Computed values

NH* dissociation to H* + N* over the Si-terminated C54-TiSi₂(111) slab
functional: r2SCAN+rVV10//rev-vdW-DF2
remark: the same calculation in rev-vdW-DF2 missed its lab check
E_a from the adsorbed reactant: 1.33 eV

reaction Zn(N(CH3)2)(C2H5)* → Zn(N(CH3)2)* + C2H5* on Mo(110)
functional: optB88-vdW//rev-vdW-DF2
remark: the same calculation in rev-vdW-DF2 missed its lab check
E_a from the adsorbed reactant: 0.38 eV
E_TS − E(gas-phase reactant): -2.39 eV

*RuH(PF₃)₃ → *Ru(PF₃)₃ + *H over Ru(0001)
functional: rev-vdW-DF2
remark: this method missed its lab check
E_a from the adsorbed reactant: 0.12 eV

the reaction Al(C2H5)Cl2* → Al(C2H5)Cl* + Cl* on Al-terminated Al3Ti(110)
functional: RPBE//rev-vdW-DF2
E_a from the adsorbed reactant: 0.18 eV
E_TS − E(gas-phase reactant): -0.69 eV

the reaction C2H5* → CH3CH* + H* on Rh(211)
functional: RPBE//rev-vdW-DF2
E_a from the adsorbed reactant: 0.33 eV

*CH₂OH → *HCHO + *H over Ir(211)
functional: rev-vdW-DF2
remark: this method missed its lab check
E_a from the adsorbed reactant: 0.59 eV